DFT results

When LiBaUN$_3$ (P2$_1$/m) is calculated with r²SCAN, the field gradient Vzz (Li) is -0.099 ×10²¹ V/m², the field gradient's asymmetry (Li) is 0.90, the quadrupole coupling size (Li) is 0.095 MHz, the highest NQR line (Li) is 0.054 MHz, the field gradient Vzz (Ba) is -16.3 ×10²¹ V/m² and the field gradient's asymmetry (Ba) is 0.20.